gallium arsenide, interstitial P atom ($\mathrm{P_{i}}$), q = -1 | PBEsol (remark: from a small supercell, whose images affect the defect strongly) | distance between P and its 4th closest As neighbour: 3.22 angstrom | spring constant along the line from phosphorus to the 4th closest arsenic atom: 0.7 eV/Å²